{"formula": "cadmium hafnate", "sg": "R-3", "case": "(10-10) in-plane biaxial strain of +1.6%", "xc": "PET-OMAD-S (machine-learned potential)", "remark": "without LO-TO splitting", "highest phonon wavenumber at q = 0 (without LO–TO splitting) [cm^-1]": 628}
{"formula": "TiTa2VC2", "sg": "Pm", "xc": "PBEsol", "bulk resistivity at room temperature [micro-ohm cm]": 18.4}
{"formula": "CaYSe2", "sg": "R-3m", "xc": "r2SCAN", "theoretical E_g [eV]": 0.00}
{"formula": "Cs2H2FCl3", "sg": "Fmm2", "case": "uniaxially strained by -2.4% along [100]", "xc": "r2SCAN", "lowest zone-center optical phonon frequency (negative if imaginary) [cm^-1]": 24.32, "relative permittivity ε_r (electronic contribution, averaged over directions)": 2.314, "static refractive index n(0) averaged over directions": 1.521}
{"formula": "rutile-type zirconia", "xc": "r2SCAN", "lowest zone-center optical phonon frequency (negative if imaginary) [cm^-1]": 119.8, "Tr(κ_L)/3 at room temperature [W/mK]": 18.75, "lattice thermal conductivity κ_⊥ (normal to c) at room temperature [W/mK]": 16.90, "c-axis phonon thermal conductivity κ_ph at room temperature [W/mK]": 22.46, "κ_l,avg (300 K, no isotope scattering) [W/mK]": 19.03, "experimental value": "ZrO2 (fluorite, Fm-3m): thermal conductivity = 2.1 W/(m K); ZrO2 (phase not stated): thermal conductivity = 2 W/(m K) (273 to 1473 K)"}
{"formula": "Ga2AsBi", "sg": "I-42d", "case": "lattice parameters set to Al2AsBi values", "xc": "PBEsol", "remark": "without LO-TO splitting", "highest phonon wavenumber at q = 0 (without LO–TO splitting) [cm^-1]": 242}
{"formula": "CsInBr3", "sg": "Imm2", "case": "-3% biaxial strain in the (001) plane", "xc": "PBEsol", "theoretical E_g [eV]": 2.56}
{"formula": "La3SnO", "sg": "Pm-3m", "case": "(001) plane strained biaxially by +1.6%, remaining dimensions unchanged", "xc": "LDA", "lowest zone-center optical phonon frequency (negative if imaginary) [cm^-1]": 87.72}